Calculated properties

crystal; symmetry; system; functional; remark; result
non-crystalline HfO2 layer over a non-crystalline InGaZnO4 underlayer; -; "Hf atom (bonded to 6 O at 2.00 to 2.20 Å; 2.5 Å from the defect's centre; 4.9 Å into the amorphous HfO2 from the interface) at an O vacancy (charge +2; 3.3 Å into the amorphous HfO2 from the interface) in a stack"; HSE06 ΔSCF; "atoms' shifts narrowly missed their lab check; one small model of the interface; the frozen core made Hf's shifts 21% too large in test molecules"; core-level Hf 4f binding-energy shift (relative to the same atom without the defect) 0.37 eV
Mo(N(CH3)2)4 adsorbed on Mo(110) precovered with 14.3 Zn per nm²; -; simulation cell of 1.75 nm² in the surface plane; r²SCAN+rVV10//rev-vdW-DF2; the same calculation in rev-vdW-DF2 missed its lab check on clean surfaces; adsorption energy (negative if bound) -1.12 eV
gaseous W(PH3); -; name: (phosphine)tungsten; B2GP-PLYP-D3(BJ)//ωB97X-D3(BJ); "not checked against measurements; a ground state's spin is unsure; the neutral has a lower form; this method's vertical and adiabatic electronic energies are in an impossible order, so at least one is poor"; adiabatic electron affinity (the anion is rearranged) 2.09 eV
hydroxylated hexagonal La2O3(0001), with 10.0 OH per nm²; -; "C atom (in C6H6N; bonded to H and 2 C; one of 5 alike) of the adsorbed product of the step OH* + aniline → NHPh* + H2O, coverage 0.83 per nm²"; HSE06 ΔSCF on r²SCAN+rVV10 geometries; "not checked against measurements; one of several forms of this termination; the surface is metastable, as it has a lower form; the product may have lower forms; a little less sure, as it converged slowly"; core-level C 1s binding-energy shift (relative to C bonded to H and 2 C in gaseous aniline, C-C 1.39 to 1.40 Å) -1.92 eV
cubic BAs; F-43m; Ba on B's site, with the pure elements as reservoirs; rev-vdW-DF2 with HSE06 band edges; "not converged with the cell's size; not checked against measurements"; "formation energy with Fermi level in mid gap 6.83 eV; most stable charge with Fermi level in mid gap 0.00 e"
non-crystalline In–Ga–Zn oxide with [In]:[Ga]:[Zn] = 3:1:1; -; "Zn atom (bonded to 4 O; 3.94 Å from the defect) at an O vacancy with one H 4.0 Å away (charge -1; as H on metal; the missing O was bonded to 2 In and 2 Zn; the metals nearest to the vacant site are Ga at 1.6 Å, In at 1.6 Å, Zn at 2.1 Å, Ga at 3.2 Å and Zn at 3.4 Å)"; HSE06 on r²SCAN geometries; "such values missed their lab check; a learned potential made the glass; it may ionize in a larger cell; metals trap two of the electrons, and in HSE06 such forms are almost never as stable as charge +1; the sign means little, as η is near 1"; quadrupole coupling C_Q of ⁶⁷Zn -13.0 MHz
gas-phase protolysis MoH2(EtCp)2 + HCl → MoH2(EtCp)Cl + EtCpH; -; EtCpH: 1-ethylcyclopentadiene; PW6B95-D3(BJ)//ωB97X-D3(BJ); "the same calculation in ωB97M-V missed its lab check on activation energies; the saddle lies below the separated products"; activation enthalpy at 298 K (from separated reactants, singlet path) 98.6 kJ/mol
zinc-blende InP; F-43m; In on P's site, charge 0, spin 1, about C3v symmetry, nucleus: P with 4 In at 2.56 to 2.57 Å, 4.19 Å from the atom with the most spin, mean of 6 alike; DD-PBE0 on HSE06 geometries; -; net spin on the atom (in its Voronoi cell) 0.071 electrons
lone In adatom at a square-microfaceted A step on Zn(0001); -; -; transition-state theory on RPBE with r²SCAN+rVV10's prefactor; "the same calculation in r2SCAN+rVV10 missed its lab check on barriers; only a scale, as the barrier is under 3 kT"; "rate per path of descending the step by a hop (250 °C) 5.1e+10 s⁻¹; rate per path of descending the step by a hop (400 °C) 9.4e+10 s⁻¹"
wurtzite GaN; P63mc; magnesium incorporated on the gallium sublattice complexed with fluorine at an interstitial site, charge -1, spin 1/2, about Cs symmetry, nucleus: F with 1 Mg at 1.85 Å, part of the defect, 2.18 Å from the atom with the most spin; r²SCAN on HSE06 geometries; in a test radical the isotropic part was over 25% off the all-electron value; "isotropic ¹⁹F hyperfine coupling a 288 MHz; axial ¹⁹F hyperfine coupling b (A∥ = a + 2b) 160 MHz"
amorphous In-Ga-Zn oxide (In:Ga:Zn = 1:4:1); -; random atom, defect-free; LAK ΔSCF on r²SCAN geometries; "not checked against measurements; a learned potential made the glass"; "core-level O 1s binding-energy shift (relative to its element's mean in the defect-free film, mean over the 3 sites where it's bonded to 1 In, 2 Ga and 1 Zn) 0.27 eV; core-level O 1s binding-energy shift (relative to its element's mean in the defect-free film, mean over the 4 sites where it's bonded to 1 In, 1 Ga and 1 Zn) -0.53 eV; core-level Zn 2p binding-energy shift (relative to its element's mean in the defect-free film, mean over 16 sites) -0.04 eV; core-level Zn 2p binding-energy shift (relative to its element's mean in the defect-free film, lowest of 16 sites) -0.64 eV; core-level Zn 2p binding-energy shift (relative to its element's mean in the defect-free film, highest of 16 sites) 0.65 eV; scatter (1σ) of the core-level Zn 2p binding-energy shift (over 16 sites) 0.34 eV"
pristine AlN(10-10); -; ordered monolayer of the sulfonic acid C6H6O3S (R-SO3H → RSO3* + H*, R = phenyl, H* on a surface anion), molecules packed at 2.59 per nm², 2 to a cell; rev-vdW-DF2; this kind of calculation missed its lab check; monolayer thickness (from the uncoated surface's top atom to the molecules', not counting H) 5.2 Å